Pd (Fm-3m), neutral Pd interstitial, 27-atom cell | r2SCAN meta-GGA | maximum host-atom displacement Δr<sub>max</sub> 0.371 angstrom
FeN (I-4m2), neutral H interstitial, under +2.4% of biaxial strain in the (001) plane, 32-atom cell | DFT (PBEsol) | maximum host-atom displacement Δr<sub>max</sub> 0.985 angstrom
tetragonal Al<sub>3</sub>CuNiPt (P4mm, No. 99), neutral aluminum-on-nickel antisite, 24-atom supercell | r2SCAN meta-GGA | maximum host-atom displacement Δr<sub>max</sub> 0.267 angstrom
monoclinic ZrHf<sub>3</sub>Se<sub>8</sub> (C2/m, No. 12), neutral zirconium self-interstitial, 24-atom supercell | PBE+D3(BJ) | maximum host-atom displacement Δr<sub>max</sub> 0.123 angstrom
hcp iridium, neutral oxygen at an interstitial site, 36-atom supercell | DFT (PBE) | maximum host-atom displacement Δr<sub>max</sub> 0.394 angstrom
trigonal GaScCu<sub>2</sub>O<sub>4</sub> (P-3m1, No. 164), neutral gallium self-interstitial, 32-atom supercell | DFT (PBE) | maximum host-atom displacement Δr<sub>max</sub> 1.685 angstrom
HfZr3O8 (Pmm2), neutral O vacancy (site 5 of 6), 24-atom cell | DFT (PBEsol) | maximum host-atom displacement Δr<sub>max</sub> 0.124 angstrom
WC-type tantalum arsenide, neutral nitrogen at an interstitial site, 36-atom supercell | DFT (PBEsol) | maximum host-atom displacement Δr<sub>max</sub> 0.090 angstrom
monoclinic NiLiP<sub>2</sub>O<sub>7</sub> (C2, No. 5), neutral oxygen vacancy defect (site 3 of 4), 33-atom supercell | r2SCAN meta-GGA | maximum host-atom displacement Δr<sub>max</sub> 0.925 angstrom
GeC2Si5 (Amm2), neutral H interstitial, 32-atom cell | DFT (PBEsol) | maximum host-atom displacement Δr<sub>max</sub> 1.256 angstrom
tetragonal Si<sub>3</sub>Ge (P-4m2, No. 115), neutral copper at an interstitial site, 32-atom supercell | r2SCAN meta-GGA | maximum host-atom displacement Δr<sub>max</sub> 0.048 angstrom
tetragonal Cu<sub>4</sub>RbS<sub>3</sub> (P4/mmm, No. 123), neutral sulfur self-interstitial, 32-atom supercell | DFT (PBEsol) | maximum host-atom displacement Δr<sub>max</sub> 0.975 angstrom
monoclinic Cd<sub>5</sub>MgS<sub>3</sub>Se<sub>3</sub> (Pm, No. 6), neutral selenium self-interstitial, 24-atom supercell | DFT (PBEsol) | maximum host-atom displacement Δr<sub>max</sub> 1.348 angstrom
bcc iron (Im-3m, No. 229), neutral nitrogen at an interstitial site, 32-atom supercell | DFT (PBE) | maximum host-atom displacement Δr<sub>max</sub> 0.333 angstrom
Ga3As2Sb (P3m1), neutral F interstitial, 36-atom cell | DFT (PBE) | maximum host-atom displacement Δr<sub>max</sub> 0.260 angstrom
C15 Laves phase Pd<sub>2</sub>Ba, neutral oxygen at an interstitial site, 24-atom supercell | r2SCAN meta-GGA | maximum host-atom displacement Δr<sub>max</sub> 0.353 angstrom